With r²SCAN, we obtain for eta-Sn4Au (0 1 0) [Ccce] (11.8 Å film) a mean distance to the nearest neighbour of 2.846 Å, a distance between the film's outermost nuclei of 8.857 Å and a shortest distance between two atoms of 2.798 Å.
Calculations on orthorhombic FeS2 (1 0 0) (11.0 Å film) with r²SCAN yield a mean distance to the nearest neighbour of 2.160 Å, a distance between the film's outermost nuclei of 10.56 Å and a shortest distance between two atoms of 2.099 Å.
With r2SCAN+D3(BJ), we obtain for a sheet of TaPt2SSe5 [Cm] (2 layers) a mean distance to the nearest neighbour of 2.466 Å, a height between the outermost atoms of 9.446 Å and a mean spacing of the layers of 5.948 Å.
With r²SCAN, we obtain for ScAsTe (0 1 0) [Pnma] (3.9 Å film) a mean distance to the nearest neighbour of 2.630 Å, a distance between the film's outermost nuclei of 3.119 Å and a shortest distance between two atoms of 2.384 Å.
Calculations on the (110) surface of La4YAu5 [P4/mmm] (10.4 Å film) with r²SCAN yield a mean distance to the nearest neighbour of 3.045 Å, a distance between the film's outermost nuclei of 8.258 Å and a shortest distance between two atoms of 2.906 Å.
With r²SCAN, we obtain for the (100) surface of Ni6SbTe2 [I4mm] (7.5 Å film) a mean distance to the nearest neighbour of 2.457 Å, a distance between the film's outermost nuclei of 6.724 Å and a shortest distance between two atoms of 2.366 Å.
With r²SCAN, we obtain for Al2GaAs3 (11-20) [P3m1] (8.0 Å film) a mean distance to the nearest neighbour of 2.431 Å, a distance between the film's outermost nuclei of 6.498 Å and a shortest distance between two atoms of 2.418 Å.
With r²SCAN, we obtain for Co2MgB2 (1 0 0) [I4/mmm] (3.4 Å film) a mean distance to the nearest neighbour of 1.964 Å, a distance between the film's outermost nuclei of 2.333 Å and a shortest distance between two atoms of 1.742 Å.
Calculations on a two-dimensional (2D) nanosheet of ordered GaTe0.25Se0.25S0.5 [Pm] (2 layers) with HSE06+D3 yield a mean distance to the nearest neighbour of 2.392 Å, a height between the outermost atoms of 13.41 Å and a mean spacing of the layers of 8.362 Å.
Calculations on a (001) slab of SnNi5As2 (about 11 Å thick (on the ordered crystal's own axes), with P for the outermost As) with GGA-PBEsol yield a mean distance to the nearest neighbour of 2.311 Å, a height between the outermost atoms of 9.769 Å and a distance from a replaced site to the nearest atom of the rest of the film of 2.169 Å.
With HSE, we obtain for the (010) surface of CsPdBr3 [C2/m] (21.4 Å film) a mean distance to the nearest neighbour of 2.686 Å, a distance between the film's outermost nuclei of 19.84 Å and a shortest distance between two atoms of 2.417 Å.
Calculations on Ba4SbBr5 (0 1 0) [C2/m] (9.8 Å film) with HSE yield a mean distance to the nearest neighbour of 3.212 Å, a distance between the film's outermost nuclei of 8.325 Å and a shortest distance between two atoms of 3.155 Å.
With r²SCAN, we obtain for Mn2ScYCSi2 (0 1 0) [Cm] (7.4 Å film) a mean distance to the nearest neighbour of 2.143 Å, a distance between the film's outermost nuclei of 5.771 Å and a shortest distance between two atoms of 1.823 Å.
Calculations on the (11-20) surface of MgPbSnS3 [P3m1] (5.9 Å film) with GGA-PBEsol yield a mean distance to the nearest neighbour of 2.531 Å, a distance between the film's outermost nuclei of 4.113 Å and a shortest distance between two atoms of 2.374 Å.
With r²SCAN, we obtain for Mn2GeSe4 (1 0 1) [I-42m] (10.1 Å film) (remark: not the ground state) a mean distance to the nearest neighbour of 2.396 Å, a distance between the film's outermost nuclei of 9.178 Å and a shortest distance between two atoms of 2.308 Å.
With HSE, we obtain for CuBaSeF (1 0 0) [P4/nmm] (8.3 Å film) a mean distance to the nearest neighbour of 2.481 Å, a distance between the film's outermost nuclei of 6.770 Å and a shortest distance between two atoms of 2.391 Å.
With HSE, we obtain for ZrAg2Sr2S5 (0 1 0) [C2/m] (7.7 Å film) a mean distance to the nearest neighbour of 2.524 Å, a distance between the film's outermost nuclei of 6.728 Å and a shortest distance between two atoms of 2.366 Å.
With GGA-PBEsol, we obtain for a (101) slab of Sr6Sb3O2 (about 15 Å thick (on the ordered crystal's own axes), with N for the outermost O) a mean distance to the nearest neighbour of 2.691 Å, a height between the outermost atoms of 14.03 Å and a distance from a replaced site to the nearest atom of the rest of the film of 2.336 Å.
Calculations on Ti2YS4I (1 0 1) [P4/mmm] (4.1 Å film) with r²SCAN yield a mean distance to the nearest neighbour of 2.414 Å, a distance between the film's outermost nuclei of 2.580 Å and a shortest distance between two atoms of 2.229 Å.
Calculations on Sc2N (0 0 1) [I41/amd] (4.7 Å film) with r²SCAN yield a mean distance to the nearest neighbour of 2.157 Å, a distance between the film's outermost nuclei of 2.557 Å and a shortest distance between two atoms of 2.117 Å.
With GGA-PBEsol, we obtain for a (001) slab of Bi2Ni3Te2 (about 12 Å thick (on the ordered crystal's own axes), with As for the outermost Bi) a mean distance to the nearest neighbour of 2.512 Å, a height between the outermost atoms of 8.558 Å and a distance from a replaced site to the nearest atom of the rest of the film of 2.468 Å.
Calculations on KBrF6 (11-20) [R-3m] (11.5 Å film) with HSE yield a mean distance to the nearest neighbour of 1.976 Å, a distance between the film's outermost nuclei of 10.51 Å and a shortest distance between two atoms of 1.800 Å.
Calculations on a (001) film of RhPt3In (about 8 Å thick ({110} on the underlying tetragonal axes), with Ga for the outermost In) with GGA-PBEsol yield a mean distance to the nearest neighbour of 2.684 Å, a height between the outermost atoms of 5.732 Å and a distance from a replaced site to the nearest atom of the rest of the film of 2.641 Å.
Calculations on ScYCS (11-20) [P63mc] (7.1 Å film) with HSE yield a mean distance to the nearest neighbour of 2.279 Å, a distance between the film's outermost nuclei of 5.830 Å and a shortest distance between two atoms of 2.099 Å.
With r²SCAN, we obtain for the (110) surface of AgCu5Zn4 [P4/mmm] (4.2 Å film) (remark: doubtful: the cells may differ in a second way, such as a distortion that only some of them made, so their differences needn't come from the stated change) a mean distance to the nearest neighbour of 2.496 Å, a distance between the film's outermost nuclei of 2.631 Å and a shortest distance between two atoms of 2.454 Å.
Calculations on ordered PbS0.2Se0.6Te0.2 (1 0 0) [I4mm] (4.3 Å film) with HSE yield a mean distance to the nearest neighbour of 2.836 Å, a distance between the film's outermost nuclei of 3.555 Å and a shortest distance between two atoms of 2.731 Å.
Calculations on SnTi2 (0 0 1) [Pnma] (8.6 Å film) with r²SCAN yield a mean distance to the nearest neighbour of 2.808 Å, a distance between the film's outermost nuclei of 7.174 Å and a shortest distance between two atoms of 2.749 Å.
With r²SCAN, we obtain for the (010) surface of WMoIrAg [Pmm2] (20.2 Å film) a mean distance to the nearest neighbour of 2.679 Å, a distance between the film's outermost nuclei of 18.37 Å and a shortest distance between two atoms of 2.546 Å.
With HSE, we obtain for the (11-20) surface of Y3ScC2Se2 [P3m1] (9.1 Å film) a mean distance to the nearest neighbour of 2.419 Å, a distance between the film's outermost nuclei of 8.473 Å and a shortest distance between two atoms of 2.127 Å.
Calculations on a (001) slab of Ag2Pd3Pt (about 8 Å thick (on the ordered crystal's own axes), with Cu for the outermost Ag) with GGA-PBEsol yield a mean distance to the nearest neighbour of 2.577 Å, a height between the outermost atoms of 6.589 Å and a distance from a replaced site to the nearest atom of the rest of the film of 2.508 Å.
With r²SCAN, we obtain for HfPo (11-20) [P63/mmc] (9.3 Å film) a mean distance to the nearest neighbour of 2.894 Å, a distance between the film's outermost nuclei of 8.139 Å and a shortest distance between two atoms of 2.780 Å.
Calculations on MnP-type IrSi (1 1 0) (5.6 Å film) with r²SCAN yield a mean distance to the nearest neighbour of 2.349 Å, a distance between the film's outermost nuclei of 4.872 Å and a shortest distance between two atoms of 2.302 Å.